Relaxed structures from a DFT study of these cases:
- C on O's site with added H near the interface of amorphous HfO2 on amorphous InGa3Zn2O8
- C on O's site near the interface of amorphous HfO2 on amorphous InGa3Zn2O8

They can include metastable forms and reference structures, such as a clean host or a free molecule. Learned potentials proposed many of the starting structures, and made any amorphous part.

A periodic cell (CGa30Hf40In10O159Zn20, charge +2), relaxed in r2SCAN:
260
Lattice="11 0 0 0 11 0 0 0 25.96" pbc="T T T"
Ga 0.912 4.906 0.189
O 0.637 1.414 0.456
Ga 1.863 9.383 0.559
O 4.383 10.95 0.627
O 4.584 5.736 0.757
O 0.595 8.073 0.816
O 3.492 8.459 0.898
Zn 4.877 1.845 0.954
In 9.721 2.448 1.032
O 10.32 5.861 0.953
O 7.753 9.963 1.336
O 1.886 5.606 1.642
Zn 7.34 0.855 1.73
O 7.248 5.862 1.73
Zn 7.167 7.969 1.787
In 9.828 9.84 1.865
O 1.06 10.386 1.937
O 3.224 1.963 2.057
O 6.288 2.626 2.133
Zn 5.773 4.562 2.075
Ga 4.566 9.778 2.08
Ga 1.438 1.33 2.17
Zn 2.733 3.841 2.272
Ga 0.54 6.834 2.284
O 9.128 7.801 2.343
In 3.522 6.802 2.435
O 9.392 0.899 2.478
O 8.976 3.711 2.51
Ga 8.981 5.588 2.529
O 0.86 3.164 2.556
O 5.328 8.109 2.794
O 5.811 0.08 2.936
O 1.745 7.892 3.199
O 4.153 4.759 3.283
O 3.387 10.194 3.45
Zn 7.646 2.883 3.612
O 10.664 5.819 3.564
Zn 4.1 1.04 3.654
Ga 1.536 9.719 3.717
Ga 0.345 4.17 4.032
O 10.312 9.674 4.034
O 1.173 0.782 4.056
O 8.256 6.032 4.274
Ga 6.785 10.663 4.416
In 10.088 0.821 4.534
In 9.106 7.936 4.518
O 3.69 6.882 4.666
Ga 5.535 7.89 4.653
O 7.167 8.916 4.667
O 8.022 1.005 4.921
O 10.297 3.017 5.048
O 3.612 2.202 5.052
O 6.697 3.592 5.076
Ga 3.577 5.001 5.061
O 1.751 4.7 5.186
Ga 7.3 5.219 5.569
O 1.659 9.359 5.556
O 6.02 6.498 5.709
O 5.771 0.325 5.816
Ga 2.816 8.011 5.825
In 1.899 1.439 5.935
Zn 5.126 2.832 6.015
O 4.592 8.722 6.215
O 9.745 7.857 6.495
O 10.829 0.342 6.599
Zn 0.018 9.291 6.602
Ga 7.354 1.104 6.725
O 4.214 4.473 6.711
Ga 10.312 3.456 6.839
Ga 4.665 10.421 6.956
Zn 1.451 5.256 7.116
O 3.002 0.172 7.234
O 1.037 2.811 7.257
O 7.956 5.259 7.325
O 2.103 7.138 7.257
Zn 5.824 7.335 7.379
O 6.216 2.291 7.535
O 10.543 5.159 7.46
O 8.982 2.375 7.562
O 8.216 10.75 7.692
Ga 9.247 6.608 7.765
Ga 9.791 0.679 8.12
O 7.456 7.726 8.416
O 0.514 9.478 8.547
O 5.637 10.493 8.492
In 7.479 3.656 8.598
Ga 4.201 4.421 8.607
O 4.664 6.644 8.725
Ga 2.13 10.387 8.652
Zn 1.737 2.464 8.945
Ga 2.947 7.167 8.904
Ga 7.237 9.552 8.927
O 2.45 5.101 8.956
O 3.756 2.641 9.124
O 3.279 9.063 9.189
Zn 5.414 1.436 9.267
O 5.822 4.547 9.503
O 9.986 7.097 9.498
O 1.871 0.675 9.898
O 9.995 0.975 9.898
Ga 0.377 8.225 9.877
O 7.123 2.175 10.054
In 6.296 6.551 10.137
O 1.837 7.079 10.436
O 6.022 8.731 10.389
Ga 4.456 9.724 10.489
O 8.141 10.137 10.454
O 8.085 5.275 10.644
O 1.179 3.143 10.672
O 4.622 0.508 10.825
Ga 1.813 4.969 10.772
Ga 8.284 0.982 10.885
Zn 0.394 0.098 11.004
Ga 9.552 6.244 11.124
In 3.208 2.032 11.211
O 0.667 9.148 11.465
Zn 7.351 3.64 11.604
O 3.38 4.192 11.55
O 0.096 5.296 11.656
O 5.41 6.458 12.024
Ga 7.141 9.473 11.958
O 8.727 2.356 12.075
In 10.595 3.039 12.084
O 3.679 9.052 12.107
Ga 2.054 8.116 12.259
O 7.095 0.325 12.441
Ga 4.671 4.902 12.589
C 9.656 7.712 12.595
O 9.21 8.899 12.632
O 0.003 0.877 12.731
O 2.774 1.079 13.005
O 6.052 3.699 12.972
O 2.231 6.394 13.004
Zn 5.819 7.98 13.176
O 1.15 3.461 13.536
Zn 3.418 10.295 13.529
O 10.34 7.302 13.594
Zn 10.03 10.445 13.587
O 9.664 4.457 13.723
Hf 0.515 5.375 13.864
Hf 6.893 0.975 14.291
Hf 1.351 1.599 14.303
O 2.062 8.547 14.251
O 4.448 5.2 14.448
Hf 3.279 6.879 14.827
O 8.549 10.938 14.843
O 5.021 7.957 14.924
O 5.177 2.026 14.979
Zn 8.748 6.715 15.043
Hf 5.976 3.951 15.091
O 7.734 2.63 15.172
O 0.341 10.812 15.208
O 10.498 2.236 15.28
O 1.822 5.553 15.439
O 3.111 10.622 15.38
O 5.87 10.618 15.364
O 7.429 5.329 15.524
Hf 9.311 3.901 15.691
O 10.329 5.783 15.687
O 2.502 2.204 15.834
O 8.066 8.125 16.046
Hf 9.708 0.709 16.235
Hf 1.556 9.422 16.169
Hf 4.376 0.845 16.379
Hf 6.193 8.881 16.463
O 2.725 7.652 16.692
O 0.021 8.061 16.756
O 0.129 3.91 17.096
O 5.576 4.017 17.078
Hf 0.82 6.199 17.122
Hf 1.928 3.064 17.519
O 8.546 4.307 17.581
O 5.551 7.231 17.566
O 10.245 10.351 17.628
O 5.984 1.217 17.663
Hf 6.901 5.617 17.818
Hf 9.199 8.511 17.796
O 9.418 1.795 17.922
O 7.537 9.742 17.912
O 4.921 9.789 17.858
O 2.288 10.18 17.851
O 3.578 1.924 18.097
O 2.342 4.959 18.105
Hf 3.726 8.117 18.489
O 1.006 1.681 18.64
O 8.303 6.869 18.632
Hf 5.401 2.874 18.844
Hf 10.04 3.643 18.872
O 10.808 5.748 18.873
O 1.708 7.569 19.058
Hf 6.508 0.001 19.28
Hf 10.184 0.451 19.336
Hf 2.752 0.438 19.448
O 6.147 4.81 19.459
O 10.176 8.417 19.599
O 7.023 2.113 19.828
O 3.917 6.534 19.754
Hf 1.842 5.677 19.995
O 4.729 0.926 20.08
O 3.342 9.457 20.122
O 0.829 3.893 20.235
O 8.847 4.553 20.19
O 8.449 10.824 20.162
O 0.863 10.755 20.261
Hf 9.515 6.493 20.441
O 9.902 2.142 20.511
O 4.275 3.455 20.456
Hf 0.983 8.759 20.605
O 6.215 9.738 20.953
O 2.417 1.646 21.168
Hf 4.818 5.33 21.215
Hf 7.723 3.26 21.338
O 0.452 6.765 21.31
O 8.111 7.668 21.317
Hf 0.624 2.375 21.574
O 2.723 5.582 21.792
Hf 8.17 9.617 21.834
Hf 4.449 9.037 21.9
Hf 4.289 2.02 22.022
O 6.708 4.888 22.013
O 10.329 9.464 21.968
O 5.376 7.176 22.076
O 2.36 8.42 22.166
O 9.202 5.664 22.423
O 6.31 2.146 22.505
O 4.266 10.963 22.53
O 4.316 3.981 22.921
O 8.78 2.834 22.999
Hf 7.313 6.661 22.954
Hf 1.704 6.76 23.127
O 0.571 3.539 23.162
O 0.465 0.983 23.261
O 7.31 8.685 23.518
O 8.725 10.78 23.494
Hf 10.716 10.183 23.771
Hf 9.691 4.436 23.935
O 3.227 1.745 24.046
O 0.399 8.23 23.99
O 4.33 8.926 24.035
Hf 7.17 2.186 24.411
O 3.177 6.351 24.433
O 0.371 5.823 24.528
O 5.872 5.943 24.495
Hf 3.968 10.873 24.56
O 6.123 0.315 24.659
Hf 1.329 2.196 24.708
O 8.59 6.46 24.702
Hf 4.216 4.475 24.805
O 1.943 10.364 24.977
O 8.119 3.876 25.161
Hf 7.552 9.976 25.167
O 5.5 2.999 25.399
Hf 10.239 7.394 25.412
Hf 4.717 7.458 25.37
O 10.751 3.529 25.543
O 9.651 9.427 25.512
O 2.405 3.831 25.572
Zn 7.268 5.458 25.837
O 8.257 1.222 25.877
O 6.38 8.374 25.954

A periodic cell (CGa30Hf40In10O159Zn20, charge +2), relaxed in r2SCAN:
260
Lattice="11 0 0 0 11 0 0 0 25.96" pbc="T T T"
Ga 0.914 4.883 0.206
O 0.656 1.435 0.465
Ga 1.883 9.38 0.566
O 4.429 10.948 0.642
O 4.586 5.721 0.771
O 0.553 8.121 0.829
O 3.509 8.454 0.906
Zn 4.908 1.847 0.956
In 9.692 2.446 0.998
O 10.342 5.855 0.957
O 7.77 9.935 1.329
O 1.915 5.633 1.629
O 7.271 5.861 1.731
Zn 7.361 0.82 1.754
Zn 7.182 7.962 1.786
In 9.869 9.82 1.829
O 1.116 10.412 1.927
O 3.276 1.994 2.072
Zn 5.78 4.582 2.065
Ga 4.615 9.787 2.1
Ga 1.487 1.364 2.157
O 6.288 2.65 2.156
Zn 2.799 3.88 2.297
Ga 0.562 6.847 2.272
O 9.142 7.786 2.345
O 9.43 0.882 2.42
O 0.931 3.213 2.549
O 8.983 3.707 2.5
Ga 9.002 5.581 2.544
In 3.545 6.833 2.461
O 5.372 8.12 2.817
O 5.865 0.084 2.99
O 1.766 7.908 3.183
O 4.195 4.811 3.338
O 3.432 10.207 3.457
Zn 7.645 2.896 3.608
O 10.692 5.838 3.565
Zn 4.145 1.058 3.663
Ga 1.575 9.732 3.699
O 1.236 0.815 4.03
Ga 0.44 4.215 4.032
O 10.375 9.692 3.989
O 8.276 6.029 4.3
In 10.152 0.855 4.453
In 9.164 7.947 4.492
Ga 6.832 10.684 4.489
O 3.727 6.971 4.694
Ga 5.603 7.9 4.685
O 7.227 8.931 4.701
O 8.078 1.08 4.82
O 10.373 3.049 5.006
O 3.672 2.167 5.112
Ga 3.638 5.108 5.12
O 6.832 3.509 5.223
O 1.814 4.768 5.226
Ga 7.343 5.214 5.615
O 1.746 9.423 5.552
O 6.013 6.457 5.724
O 5.89 0.386 5.919
Ga 2.935 8.121 5.891
In 1.962 1.36 5.955
Zn 5.109 2.888 6.111
O 4.708 8.781 6.25
O 9.881 7.888 6.426
O 10.941 0.348 6.509
Ga 7.458 1.452 6.594
Zn 0.121 9.314 6.605
Ga 10.428 3.56 6.771
O 4.24 4.538 6.781
Ga 4.8 10.45 7.055
Zn 1.545 5.4 7.152
O 3.106 0.152 7.311
O 1.044 2.737 7.255
O 2.282 7.228 7.337
O 10.63 5.255 7.37
O 7.977 5.355 7.382
Zn 5.941 7.292 7.437
O 9.044 2.512 7.475
O 8.331 10.997 7.49
O 6.265 2.404 7.618
Ga 9.289 6.693 7.697
Ga 9.931 0.854 7.959
O 7.593 7.988 8.148
Ga 7.494 9.744 8.55
O 0.603 9.441 8.564
O 5.744 10.405 8.648
In 7.634 3.742 8.741
Ga 4.28 4.432 8.697
Ga 2.205 10.36 8.713
O 4.855 6.722 8.88
Zn 1.754 2.504 8.956
O 2.55 5.18 9.011
Ga 3.102 7.193 9.014
O 3.759 2.663 9.143
Zn 5.456 1.503 9.275
O 3.412 9.101 9.286
O 9.938 7.075 9.447
O 5.883 4.483 9.649
O 10.159 1.038 9.747
O 1.915 0.671 9.942
Ga 0.346 8.152 9.87
O 7.196 2.078 10.041
O 8.266 10.206 10.216
In 6.424 6.489 10.377
O 1.861 7.143 10.447
O 1.026 3.237 10.568
O 8.761 4.372 10.562
Ga 4.501 9.853 10.584
Ga 8.536 1.028 10.673
Ga 1.734 5.013 10.781
O 4.665 0.623 10.854
Ga 9.069 6.245 10.935
Zn 0.434 0.067 11.006
In 3.162 2.03 11.235
O 5.914 8.741 11.177
O 0.463 9.081 11.482
O 3.225 4.116 11.623
Zn 7.305 3.344 11.661
O 0.072 5.478 11.662
Ga 7.402 9.596 11.69
In 10.306 3.368 11.815
O 4.97 6.43 11.9
O 3.488 9.172 12.14
O 8.754 2.031 12.197
Ga 1.895 8.129 12.286
C 9.423 7.642 12.537
O 6.924 0.053 12.59
Ga 4.54 4.843 12.608
O 8.812 8.81 12.695
O 10.99 0.639 12.751
O 6.014 3.753 12.943
Zn 5.067 8.045 12.878
O 2.689 1.112 13.036
O 2.172 6.43 13.034
O 0.915 3.494 13.406
O 10.145 7.34 13.525
Zn 3.17 10.335 13.64
Zn 9.92 10.368 13.62
O 9.481 4.525 13.658
Hf 0.386 5.414 13.785
Hf 1.129 1.679 14.172
Hf 6.848 0.899 14.332
O 1.927 8.558 14.274
O 4.361 5.164 14.47
Hf 3.192 6.845 14.846
O 4.952 8 14.772
O 5.106 1.99 14.905
O 8.511 10.878 14.909
Zn 8.639 6.674 15.026
O 7.639 2.628 15.134
Hf 5.901 3.915 15.085
O 10.359 2.236 15.246
O 0.323 10.837 15.271
O 1.72 5.514 15.39
O 5.825 10.601 15.433
O 7.328 5.307 15.539
O 3.144 10.459 15.524
Hf 9.21 3.897 15.646
O 10.24 5.768 15.642
O 2.365 2.104 15.761
O 7.988 8.102 16.017
Hf 1.459 9.403 16.224
Hf 9.693 0.675 16.263
Hf 4.297 0.864 16.337
Hf 6.122 8.834 16.452
O 2.648 7.604 16.694
O 10.943 8.005 16.752
O 0.045 3.884 17.064
O 5.501 3.951 17.064
Hf 0.74 6.134 17.09
Hf 1.843 3.001 17.45
O 5.458 7.15 17.463
O 8.476 4.258 17.554
O 10.217 10.297 17.647
O 5.886 1.171 17.652
Hf 6.831 5.57 17.797
Hf 9.136 8.467 17.787
O 9.352 1.744 17.94
O 7.486 9.706 17.88
O 2.22 10.088 17.922
O 4.92 9.687 17.961
O 3.493 1.895 18.065
O 2.261 4.894 18.075
Hf 3.654 8.08 18.493
O 0.934 1.647 18.612
O 8.229 6.83 18.61
Hf 5.326 2.829 18.843
Hf 9.976 3.603 18.855
O 10.742 5.706 18.857
O 1.649 7.519 19.065
Hf 6.419 10.931 19.254
Hf 10.11 0.402 19.356
O 6.077 4.767 19.442
Hf 2.682 0.409 19.454
O 10.12 8.373 19.588
O 3.87 6.49 19.731
O 6.952 2.071 19.814
Hf 1.786 5.625 19.975
O 4.653 0.894 20.067
O 3.267 9.421 20.146
O 8.373 10.768 20.144
O 0.748 3.859 20.238
O 8.784 4.519 20.169
O 0.798 10.736 20.284
Hf 9.467 6.457 20.43
O 9.831 2.102 20.513
O 4.21 3.422 20.455
Hf 0.942 8.721 20.598
O 6.152 9.703 20.958
O 2.358 1.623 21.172
Hf 4.776 5.298 21.201
Hf 7.674 3.215 21.319
O 0.407 6.729 21.302
O 8.054 7.63 21.299
Hf 0.561 2.34 21.572
O 2.678 5.546 21.772
Hf 8.11 9.577 21.826
Hf 4.395 9.007 21.908
Hf 4.24 1.993 22.021
O 6.67 4.856 21.994
O 10.271 9.419 21.955
O 5.326 7.141 22.074
O 2.313 8.387 22.174
O 9.166 5.636 22.409
O 6.265 2.12 22.497
O 4.219 10.938 22.532
O 4.284 3.962 22.915
Hf 7.277 6.624 22.945
O 8.742 2.816 22.989
Hf 1.68 6.721 23.119
O 0.538 3.515 23.152
O 0.426 0.958 23.274
O 7.28 8.646 23.517
O 8.685 10.756 23.474
Hf 10.671 10.152 23.746
Hf 9.674 4.416 23.923
O 3.217 1.732 24.044
O 0.384 8.209 23.986
O 4.314 8.909 24.043
Hf 7.153 2.16 24.396
O 3.169 6.331 24.424
O 0.359 5.801 24.529
O 5.864 5.917 24.5
O 6.113 0.293 24.635
Hf 3.967 10.861 24.567
Hf 1.319 2.181 24.7
O 8.585 6.435 24.693
Hf 4.205 4.457 24.796
O 1.961 10.359 24.988
O 8.118 3.846 25.168
Hf 7.532 9.95 25.163
O 5.497 2.984 25.388
Hf 4.705 7.439 25.372
Hf 10.233 7.37 25.405
O 10.742 3.522 25.534
O 9.625 9.405 25.483
O 2.396 3.819 25.562
Zn 7.273 5.438 25.84
O 8.226 1.2 25.876
O 6.369 8.355 25.957

A periodic cell (CGa30Hf40In10O159Zn20), relaxed in r2SCAN:
260
Lattice="11 0 0 0 11 0 0 0 25.96" pbc="T T T"
O 6.306 8.388 0.011
Ga 0.872 4.847 0.209
O 0.651 1.343 0.378
Ga 1.826 9.359 0.559
O 4.526 5.739 0.727
O 4.288 10.991 0.652
O 0.555 8.048 0.8
O 10.28 5.834 0.95
O 3.465 8.457 0.916
Zn 4.775 1.889 0.994
In 9.742 2.449 1.094
O 7.708 9.966 1.323
Zn 7.292 0.861 1.714
O 1.843 5.52 1.686
O 7.189 5.881 1.714
Zn 7.095 7.983 1.811
In 9.798 9.821 1.838
O 1.039 10.372 1.931
Ga 1.411 1.304 2.137
O 6.226 2.628 2.13
Zn 5.724 4.585 2.098
Ga 4.516 9.776 2.092
O 3.166 2.036 2.179
Ga 0.507 6.784 2.268
O 9.064 7.794 2.345
O 0.595 3.048 2.374
O 9.355 0.867 2.459
O 8.882 3.728 2.541
Ga 8.896 5.611 2.546
In 3.47 6.783 2.49
Zn 2.659 3.851 2.713
O 5.242 8.084 2.876
O 5.779 0.06 2.972
O 1.696 7.875 3.155
O 4.257 4.919 3.384
O 3.343 10.176 3.455
Zn 7.559 2.854 3.628
O 10.591 5.801 3.559
Zn 4.056 1.007 3.711
Ga 1.507 9.678 3.737
Ga 0.192 4.083 3.888
O 10.326 9.665 3.994
O 1.181 0.769 4.064
O 8.169 6.068 4.296
In 10.095 0.822 4.505
In 9.108 7.948 4.516
Ga 6.769 10.65 4.453
O 1.919 4.294 4.558
Ga 5.488 7.882 4.737
O 7.139 8.887 4.664
O 8.012 1.027 4.873
O 3.451 6.921 4.868
O 10.248 2.987 5.021
O 6.611 3.555 5.102
Ga 3.479 5.083 5.183
O 3.671 1.955 5.272
Ga 7.214 5.193 5.559
O 1.681 9.382 5.604
O 5.845 6.393 5.713
O 5.879 0.255 5.945
In 1.918 1.191 6.051
Ga 2.792 8.055 6.141
Zn 5.038 2.915 6.157
O 4.615 8.689 6.346
O 9.889 7.863 6.432
O 10.814 0.351 6.564
Ga 7.428 1.21 6.699
Zn 0.057 9.355 6.684
Ga 10.473 3.448 6.787
O 4.049 4.512 6.854
Ga 4.795 10.378 7.108
O 1.059 2.649 7.301
O 7.909 5.233 7.293
O 10.543 5.187 7.273
O 3.101 0.016 7.439
O 9.083 2.404 7.543
Zn 5.727 7.173 7.462
O 6.287 2.366 7.562
Ga 9.104 6.672 7.632
O 2.135 7.413 7.734
O 8.296 10.858 7.666
O 7.495 7.828 7.898
Ga 9.87 0.73 8.169
Zn 0.923 5.921 8.276
O 0.573 9.755 8.601
O 5.796 10.412 8.637
In 7.689 3.651 8.693
Ga 7.496 9.471 8.712
Ga 4.195 4.597 8.79
O 4.65 6.567 8.93
Zn 1.724 2.567 9.024
Ga 2.323 10.288 8.951
Zn 5.441 1.581 9.182
O 3.697 2.809 9.167
O 10.146 6.871 9.261
Ga 2.979 7.354 9.459
O 2.38 5.449 9.575
O 5.903 4.375 9.68
O 3.582 9.14 9.679
Ga 10.813 8.602 9.836
O 9.108 9.416 9.822
O 1.979 0.722 10.007
O 9.932 1.047 10.009
O 7.221 1.977 10.009
In 6.52 6.464 10.273
O 6.661 8.877 10.471
O 8.817 4.152 10.557
O 1.398 7.833 10.569
Ga 5.059 9.903 10.668
O 4.883 0.735 10.826
O 1.087 3.078 10.762
Ga 9.273 6.004 10.858
Ga 8.343 0.982 11.019
Zn 0.475 0.422 11.116
In 3.294 1.972 11.236
Ga 1.755 4.775 11.282
Zn 7.063 3.444 11.457
Ga 8.31 8.999 11.461
O 10.97 5.3 11.682
O 3.415 4.019 11.753
O 5.011 6.686 11.826
O 0.089 9.602 11.875
In 10.188 3.187 11.987
O 7.938 10.638 12.241
C 9.035 7.402 12.358
Ga 1.117 8.073 12.426
O 8.163 2.103 12.537
Ga 4.651 5.067 12.509
O 4.862 9.481 12.465
O 10.843 1.286 12.763
O 2.716 0.885 12.935
O 6.16 4.125 12.947
O 2.02 6.39 12.862
Zn 5.852 7.941 13.094
O 7.857 7.186 13.181
O 10.233 7.388 13.191
O 1.178 3.678 13.425
Zn 10.26 10.422 13.425
Zn 3.552 10.207 13.576
O 9.615 4.237 13.812
Hf 0.253 5.477 13.828
O 2.055 8.651 14.024
Hf 7.354 0.835 14.092
Hf 1.403 1.843 14.103
O 4.279 5.238 14.394
O 5.628 2.033 14.704
Hf 3.188 6.953 14.682
O 8.858 10.646 14.74
Zn 8.468 6.631 14.882
O 5.022 7.904 14.876
Hf 5.781 4.038 15.002
O 0.529 10.909 15.073
O 6.092 10.618 15.279
O 8.329 2.083 15.376
O 1.664 5.713 15.35
O 2.836 2.297 15.533
O 3.336 10.504 15.498
O 0.049 2.347 15.633
O 7.398 5.058 15.556
O 10.13 5.858 15.643
Hf 9.327 3.876 15.851
Hf 9.852 0.791 16.11
Hf 4.558 0.976 16.116
Hf 1.57 9.495 16.132
O 7.887 7.894 16.175
Hf 6.123 8.872 16.441
O 2.734 7.715 16.567
O 0.004 8.109 16.679
O 5.449 3.945 17.001
O 0.027 4.12 17.141
Hf 0.728 6.232 17.091
Hf 1.81 2.999 17.175
O 5.458 7.165 17.541
O 10.14 10.369 17.511
O 5.918 1.193 17.605
O 8.482 4.282 17.666
Hf 9.134 8.495 17.726
Hf 6.86 5.612 17.8
O 9.483 1.842 17.876
O 3.494 1.918 17.916
O 7.497 9.72 17.882
O 2.158 10.127 17.865
O 2.241 4.831 18.016
O 4.934 9.7 17.953
Hf 3.685 8.066 18.438
O 1.014 1.735 18.502
O 8.247 6.848 18.664
Hf 5.28 2.847 18.788
Hf 10.045 3.654 18.935
O 10.761 5.772 18.914
O 1.657 7.506 18.953
Hf 6.413 10.947 19.225
Hf 10.081 0.427 19.25
Hf 2.679 0.496 19.324
O 6.082 4.772 19.407
O 10.138 8.441 19.528
O 3.836 6.467 19.698
O 6.92 2.094 19.782
Hf 1.786 5.617 19.926
O 4.628 0.926 19.992
O 3.234 9.42 20.085
O 8.371 10.81 20.117
O 0.78 10.787 20.174
O 0.741 3.885 20.299
O 8.828 4.538 20.251
O 4.207 3.444 20.435
Hf 9.467 6.513 20.44
O 9.861 2.088 20.466
Hf 0.972 8.77 20.513
O 6.143 9.754 20.938
O 2.355 1.626 21.114
Hf 4.741 5.322 21.197
Hf 7.605 3.25 21.291
O 0.42 6.796 21.259
O 8.053 7.693 21.303
Hf 0.551 2.296 21.554
O 2.652 5.573 21.752
Hf 8.111 9.633 21.811
Hf 4.367 9.044 21.869
O 10.279 9.474 21.923
Hf 4.207 2.012 22.003
O 6.642 4.899 21.979
O 5.302 7.183 22.018
O 2.288 8.432 22.148
O 9.152 5.721 22.449
O 6.226 2.134 22.493
O 4.211 10.962 22.511
O 8.699 2.829 22.939
O 4.25 3.977 22.907
Hf 7.25 6.676 22.943
O 0.472 3.493 23.126
Hf 1.636 6.755 23.087
O 0.436 0.937 23.232
O 7.232 8.697 23.498
O 8.682 10.764 23.486
Hf 10.671 10.148 23.742
Hf 9.643 4.406 23.889
O 3.167 1.717 24.009
O 0.319 8.195 23.95
O 4.295 8.924 24.012
Hf 7.105 2.195 24.407
O 3.118 6.368 24.399
O 0.323 5.789 24.518
O 5.811 5.966 24.463
Hf 3.923 10.861 24.555
O 6.074 0.303 24.672
Hf 1.273 2.192 24.669
O 8.503 6.527 24.717
Hf 4.152 4.486 24.8
O 1.926 10.28 24.945
O 8.024 3.921 25.072
Hf 7.506 9.963 25.158
O 5.422 2.992 25.392
Hf 10.198 7.358 25.399
Hf 4.65 7.457 25.368
O 10.674 3.501 25.523
O 2.336 3.83 25.475
O 9.61 9.411 25.504
Zn 7.206 5.484 25.821
O 8.21 1.27 25.876
